DFT results

Calculations on Ge/Ge0.3125Si0.6875 grown on Si0.5Ge0.5(001) with HSE06+SOC yield a conduction band offset ΔE_c (positive if lower in Ge) of -0.421 eV, a valence band offset ΔE_v (positive if lower in Ge0.3125Si0.6875) of 0.633 eV, a theoretical band gap E_g of Ge of 0.681 eV and a theoretical band gap E_g of Ge0.3125Si0.6875 of 0.893 eV.

Calculations on HfSe3(001) deposited on Ta3N5(001) with r2SCAN+rVV10 yield an ideal work of separation of 0.51 J/m², a shortest interfacial contact distance of 2.94 Å and a dipole-induced potential shift at the interface of -0.49 eV.

With r2SCAN+rVV10 with HSE06 band edges, we obtain for P21/c La2SiO5(100) on Cmcm La3TaO7(110) a valence band offset ΔE_v (positive if lower in La3TaO7) of -0.33 eV and a conduction band offset ΔE_c (positive if lower in La3TaO7) of 0.98 eV.

Calculations on the crystalline Ru3Pt–amorphous Al2O3 interface, with 7 interfacial O atoms per nm² with DFT-r2SCAN (remark: a learned potential made the glass) yield a workfunction of the detached gate metal of 6.175 eV and a work per unit area to separate the interface without relaxation of 1.215 J/m².

With r2SCAN+rVV10, we obtain for cubic ZnS(110) deposited on Y2O3(110) an ideal work of separation of 1.45 J/m², a shortest interfacial contact distance of 1.94 Å and a dipole-induced potential shift at the interface of 2.52 eV.

Calculations on TaC/6H-SiC(000-1) with r2SCAN with HSE06 band edges (remark: this method failed its lab check) yield an n-type SBH of 0.07 eV and a p-type SBH of 2.83 eV.

Calculations on the Cu(001)/zircon-type HfSiO4(101) interface with r2SCAN+rVV10 (remark: this method failed a lab check: a work of adhesion's change between two substrates) yield an ideal work of separation of 1.19 J/m², an adhesion energy W_ad (capped at twice the metal's surface energy) of 1.19 J/m² and a wetting angle of 114 deg.

Calculations on YN(100) deposited on Ca4Bi2O(001) with r2SCAN+rVV10 yield an ideal work of separation of 0.89 J/m², a shortest interfacial contact distance of 2.49 Å and a dipole-induced potential shift at the interface of -1.04 eV.

Calculations on Ni3Ge on Ge(001) with r2SCAN with HSE06 band edges yield an n-type SBH of 0.73 eV and a p-type SBH of -0.08 eV.

With DFT-r2SCAN, we obtain for Au with Li in solid solution a concentration derivative of the stacking fault energy of 0.911 mJ/m² per at.%, a stacking fault energy of the pure metal of 32.428 mJ/m² and a solute misfit volume of -3.859 Å3.

Calculations on RuAl(100) deposited on SrCO3(001) with r2SCAN+rVV10 yield a shortest interfacial contact distance of 2.15 Å and a dipole-induced potential shift at the interface of 2.94 eV.

With r2SCAN+rVV10 with HSE06 band edges, we obtain for PbCl2(100) covered by ScPtSb(100) a valence band offset ΔE_v (positive if lower in PbCl2) of 3.48 eV.

Calculations on WN(0001) deposited on Ti6O(0001) with r2SCAN+rVV10 yield an ideal work of separation of 6.77 J/m², a shortest interfacial contact distance of 2.17 Å and a contact potential difference (CPD) of 2.26 eV.

With DFT-r2SCAN, we obtain for the Cr3W–amorphous HfO2 interface (remark: a learned potential made the glass) a workfunction of the detached gate metal of 4.116 eV and a work per unit area to separate the interface without relaxation of 3.177 J/m².

Calculations on Rh(110) deposited on CdZnTe2(100) [zincblende (110)] with r2SCAN+rVV10 (remark: this method failed a lab check: work of separation) yield an ideal work of separation of 2.47 J/m².

Calculations on SnS2 monolayer/Ti(10-11) with r2SCAN+rVV10 with HSE06 band edges (remark: the sheet didn't stay whole; this method failed a lab check: a barrier's change between two contacts, against spectra) yield an n-type SBH of 0.516 eV and a p-type SBH of 1.947 eV.